Computed values

When Ba4Li3AgAs4 (space group Imm2) is calculated with PET-MAD-S 1.6 (machine-learned potential), the heat of formation is -1.14 eV per atom.

When HfTaNi2Ge4 (space group P4mm) is calculated with PET-OMat-S (machine-learned potential), the heat of formation is -0.40 eV per atom.

When monoclinic Sr₂CuSn₃ (space group Cm) is calculated with r2SCAN, the heat of formation is -0.48 eV per atom.

When tetragonal CaRhNiGa₂ (space group I4̄m2) is calculated with PBEsol, the heat of formation is -0.56 eV per atom.

When orthorhombic SrYAuS₃ (space group Cmcm) is calculated with vdW-DF-cx, the heat of formation is -1.82 eV per atom.

When InAlBAs3 (space group Pmn21) is calculated with PBEsol, the heat of formation is -0.05 eV per atom.

We ran LDA on rhombohedral Sn₃Te₄ (space group R3̄m) (remark: doubtful: it includes the strain energy of another functional's geometry) and found that its heat of formation is -0.22 eV per atom.

When tetragonal LaAgOSe (space group P4/nmm) is calculated with r2SCAN, the heat of formation is -2.25 eV per atom.

When chalcopyrite ZnSnAs₂ is calculated with revTPSS (remark: doubtful: it includes the strain energy of another functional's geometry), the heat of formation is -0.14 eV per atom. Measurements on it find a formation enthalpy of -58.6 kJ/mol.

We ran PBEsol on tetragonal ZnIn₂Se₄ (space group P4̄2m) and found that its heat of formation is -0.56 eV per atom.

When rhombohedral Rb₄ZnAs₂ (space group R3̄m) is calculated with LDA, the heat of formation is -0.48 eV per atom.

When tetragonal CaMg₂Au₂ (space group I4/mmm) is calculated with r2SCAN+rVV10, the heat of formation is -0.63 eV per atom.

When WSiC2 (space group R3m) is calculated with r2SCAN-L (remark: doubtful: it includes the strain energy of another functional's geometry), the heat of formation is 0.26 eV per atom.

When monoclinic BeZnCd₂S₂Se₂ (space group Pm) is calculated with MS0, the heat of formation is -0.74 eV per atom.

We ran r2SCAN on Y2S3 (space group P-3m1) and found that its heat of formation is -2.31 eV per atom. Experiment gives Y2S3 (P21/m) a formation enthalpy of -1180 kJ/mol (298 K).

We ran PET-OMAD-S (machine-learned potential) on orthorhombic InAl₄As₄Sb (space group Imm2) and found that its heat of formation is -0.30 eV per atom.